DFT results

PBEsol predicts that Sr2HfZrO6 (space group Pmna) (remark: doubtful) has an orientationally averaged effective hole mass (harmonic average) of 2.215 m_e.

BLYP predicts that SnSiGe2O8 (space group P-1) (biaxially strained by +1% in the (001) plane, cell otherwise fixed) has an orientationally averaged effective hole mass (harmonic average) of 1.525 m_e, a total energy per atom referenced to zero strain of 2.262 meV/atom and a ⟨σ∥⟩ (tension positive) of 3.945 GPa.